Compound; Space group; Case; Functional; Remark; Calculated band gap [eV]
SnCSi14; P-42m, #111; -; TPSS; doubtful: the gap is so narrow that the bands may be crossed or inverted; 0.14
ZrCl4; P2/c, #13; -1.2% isotropic strain within the (001) plane; HSE06@PBE; -; 5.15